First-principles data

Within r2SCAN, Cr4NbTa (F-43m) is found to have a density of states at the Fermi level with spin-orbit coupling of 0.92 per eV per atom and an E_coh (SOC) of 4.53 eV per atom.
Within r2SCAN, InTeZr (P4/nmm) is found to have a density of states at the Fermi level with spin-orbit coupling of 0.47 per eV per atom.
Within r2SCAN+rVV10, Bi2Nb3Se6 (P63/mcm) is found to have a density of states at the Fermi level with spin-orbit coupling of 0.40 per eV per atom.
CuLa2Ni3Sb4 (P-4m2) was studied in r2SCAN, where its density of states at the Fermi level with spin-orbit coupling equals 0.32 per eV per atom.